Formula, Case, Method, Normal stress at 18% strain [GPa], Normal stress at 21% strain [GPa], Normal stress at 24% strain [GPa], Normal stress at 25.5% strain [GPa], Normal stress at 26.25% strain [GPa]
substitutional W at the Σ5(210)[001] symmetric tilt grain boundary in fcc Cu, "W at one atom per 0.14 nm² of GB, loading along the GB normal at 0 K, no Poisson relaxation, 30-site bicrystal cell, narrowest dimension 3.6 Å, GB separation 12 Å, strain from clean bicrystal length L_0, σ > 0 in tension", r2SCAN meta-GGA, 20.8, 21.7, 22.1, 22.1, 22.0